DFT results

Compound	System	Theory	Remark	Lower limit of the common logarithm of the Cu(111)-to-HfO2 uptake-rate ratio at 250 °C	Lower limit of the common logarithm of the Cu(111)-to-HfO2 uptake-rate ratio at 350 °C	Orders of magnitude by which uptake on Cu(111) is faster than on HfO2 at 250 °C, upper limit	Orders of magnitude by which uptake on Cu(111) is faster than on HfO2 at 350 °C, upper limit
bare Cu(111) versus amorphous HfO2 with 6.7 OH per nm²	initial uptake of tetrakis(tert-butoxo)hafnium after the inhibitor 3-hexyne (100 Pa; a layer with a one-molecule gap in each cell wherever it stays), precursor at 10 Pa	transition-state theory on optB88-vdW//r2SCAN+rVV10 (no better than guessing on published processes)	r2SCAN+rVV10 missed its lab check on sticking probabilities; first steps on ideal surfaces, not a film's selectivity; one patch of a glass that a learned potential made; the limits are for a further step that takes 1 s or no time; this approach missed its lab check on selectivity; uptake on Cu(111) is rough	-4.0	-6.5	-1.0	-2.1